Simulation summary

Q: What does r2SCAN+SOC give for a (1 1 0) slab of Y3Ru2Zn in P4/mmm (4.8 Å slab) (remark: doubtful)?
A: The density of states within about 0.2 eV of the Fermi energy is 0.986 states/eV per atom.

Q: What does HSE03 give for a (001) film of Ba3Au2Ge4 (about 9 Å thick (on the ordered crystal's own axes), with Ca for the outermost Ba)?
A: The calculated band gap is 0.00 eV.

Q: What does HSE06 hybrid DFT give for a neutral Hf vacancy in HfNbNiSi2 in C2/m (30-atom cell)?
A: The density of states within about 0.4 eV of the Fermi energy is 0.355 states/eV per atom.

Task: estimate the DFT-LDA result for a (0 0 1) slab of Ag4Al7 in C2/m (13.1 Å slab) (remark: doubtful: it includes the strain energy of another functional's geometry).
Answer: γ_surf 1.25 J/m²

Q: What does SevenNet-0 (machine-learned potential) give for YbPd3Pt2 in Cmmm?
A: The ΔE_f is -0.52 eV atom⁻¹.

Task: estimate the GGA-PBEsol result for Cr substituting for In (6-fold site) in Pt2In3 in P-3m1 (1 in 18) (remark: doubtful).
Answer: density of states within about 0.4 eV of the Fermi energy 0.302 states/eV per atom, M_tot per cell 4.024 μB and largest single-site spin moment (m_max) 3.422 μB

Task: estimate the GGA-PBEsol result for Sc2Cu2Zn in P4/mbm.
Answer: density of states within about 0.4 eV of the Fermi energy 0.829 states/eV per atom

Q: What does optB88-vdW give for rocksalt GaN?
A: The calculated maximum gap around the Fermi energy is 0.434 eV and the calculated energy gap between occupied and unoccupied states is 0.434 eV.
Measurements on GaN (2H, P63mc) find a band gap of 3.4 eV.

Task: estimate the GGA-PBEsol result for V8O in P42/mnm.
Answer: incompressibility 215 GPa

Task: estimate the GGA-PBEsol result for CsRb2I3Br6 in C2/m.
Answer: electron band mass 0.74 m_0

Task: estimate the r2SCAN meta-GGA result for Co substituting for Ni in B20 NiSi in P213 (1 in 16).
Answer: ΔE_sub -0.38 eV

Q: What does N12 give for Ru substituting for Fe (next to 4 Co and 4 Fe) in Fe2CoGe in F-43m (1 in 16)?
A: The density of states within about 0.4 eV of the Fermi energy is 0.741 states/eV per atom, the spin polarization P close to the Fermi level is -12.17 %, the M_tot per cell is 39.28 μB and the largest single-site spin moment (m_max) is 2.568 μB.